First-principles data

At the r2SCAN level, the 197Au Mössbauer spectrum of La4PtAgAu2 [R-3m] shows a quadrupole splitting (Au) of 0.38 mm/s, a field gradient Vzz (Au) of 3.55 ×10²¹ V/m² and a field gradient's asymmetry (Au) of 0.00.
At the r2SCAN + spin-orbit coupling level, Fe3Co [Cmmm] shows a magnetic anisotropy constant of 0.18 MJ/m³, a magnetic anisotropy energy of 0.013 meV per magnetic atom, a magnetic anisotropy field of 0.18 T, a magnetic hardness parameter of 0.19 and a bound on the energy product of 340 kJ/m³.
At the r2SCAN+rVV10 with HSE06 band edges level, bismuth orthosilicate (110) [I-43d] deposited on beryllium selenide (110) [F-43m] (remark: this method missed its lab check) shows a conduction offset (film less substrate) of -0.86 eV.
At the r2SCAN + spin-orbit coupling level, SrCo2SbN [Cmcm] shows a magnetic anisotropy constant of 0.96 MJ/m³ and a magnetic anisotropy energy of 0.25 meV per magnetic atom.
At the r2SCAN + spin-orbit coupling level, MnPd5Al2 [I4/mmm] shows a magnetic anisotropy constant of -0.17 MJ/m³ and a magnetic anisotropy energy of -0.12 meV per magnetic atom.
At the r2SCAN+rVV10 level, germanium dioxide (10-11) [P3121] on ruthenium monosilicide (100) [P213] shows a work of separation of 1.77 J/m² and an interface dipole of 1.11 eV.
According to r2SCAN+rVV10 with HSE06 band edges, silver indium selenide (101) [I-42d] deposited on bismuth triiodide (01-12) [R-3] (remark: this method missed its lab check) has a conduction offset (film less substrate) of 0.06 eV.
At the r2SCAN level, YMgPt2Al2 [P-3m1] shows a lowest plasmon of 7.75 eV.
According to r2SCAN+U, TiNbO4 [I-4m2] has a volume of 12.5 Å³/atom.
According to r2SCAN with HSE06 band edges, Mn at the Sn position in Bi12SnO20 [I23] has a transition level above valence band (+3/+2) of 0.57 eV and a transition level below conduction band (+1/-2) of 1.06 eV.
At the r2SCAN with HSE06 band edges level, the O self-interstitial in barytocalcite Ba0.5Ca0.5CO3 (remark: further charges may be stable) shows a zero phonon line (electron capture at charge 0) of 4.30 eV.
According to r2SCAN+rVV10, P63/mmc Mg(0001) on C2/c CaAl4O7(11-1) (remark: this method failed a lab check: work of separation) has a work of separation of 1.06 J/m².
At the r2SCAN+rVV10 level, Rb8Br3Cl4 [C2/m] shows an energy above hull of 32 meV/atom, a cohesive energy of 3.07 eV/atom and a density of 2.93 g/cm³.
At the r2SCAN level, Sc4CoRhCu2 [R-3m] shows a mean spins by Hirshfeld partitioning (Co) of 1.26 μB.
At the r2SCAN + spin-orbit coupling level, Co3Ni2Ir2 [C2/m] shows an orbital moments (spins along [1 0 −0.11], Ni) of 0.032 μB, an orbital moments (spins along [1 0 −0.11], Ir) of 0.134 μB, an orbital moments (spins along b, Ni) of 0.045 μB and an orbital moments (spins along b, Ir) of 0.125 μB.
According to r2SCAN, CaScRuO6 [P-31c] has a spin wave stiffness of 554 meV Å² and an exchange stiffness of 1.9 pJ/m.